Computed values

At the SevenNet-0 (machine-learned potential) level, neutral interstitial Ti (Ti_i) in orthorhombic potassium titanium fluoride (KTi2F7) [Cmmm, no. 65] (30-atom cell, from the pure elements) shows a defect formation energy of 1.96 eV.

According to SevenNet-l3i5 (machine-learned potential), a neutral Pd vacancy in Pt3Pd3GeSi2 [P3] (27-atom cell, from the pure elements) has a defect formation energy of 0.83 eV.

At the HSE06 level, a neutral Cu interstitial defect (Cu_i) in trigonal barium strontium gallium oxide (BaSrGa4O8) [P-31m, no. 162] (42-atom cell, from the pure elements) (remark: doubtful: it includes the strain energy of another functional's geometry) shows a defect formation energy of 3.91 eV.

At the MS2 level, neutral antisite Al on the Pt sublattice (Al_Pt) in tetragonal Pt-Ni-Al compound PtNiAl2 [I-4m2, no. 119] (36-atom cell, from the pure elements) (remark: doubtful: it includes the strain energy of another functional's geometry) shows a defect formation energy of 1.72 eV.

At the r²SCAN level, a neutral Ge vacancy defect (v_Ge) in trigonal barium gold germanide (Ba2Au6Ge3) [P31m, no. 157] (33-atom cell, from the pure elements) shows a defect formation energy of 0.40 eV.

At the r²SCAN level, a neutral Te vacancy defect (v_Te) (4-fold site) in monoclinic Hf2Sn2S5Te3 [Cm, no. 8] (36-atom cell, from the pure elements) shows a defect formation energy of 0.45 eV.

At the PET-OMat-S+D3(BJ) (machine-learned potential) level, a neutral N vacancy defect (v_N) (site 2 of 3) in triclinic In2NAs [P1, no. 1] (24-atom cell, from the pure elements) shows a defect formation energy of 1.14 eV.

According to GGA-PBEsol, a neutral Sb vacancy defect (v_Sb) (next to 1 Al and 3 In) in rhombohedral In6AlAs4Sb3 [R3m, no. 160] (42-atom cell, from the pure elements) (remark: doubtful: it relaxed to a cell whose proportions differ from the given one's by over 8%) has a defect formation energy of 1.86 eV.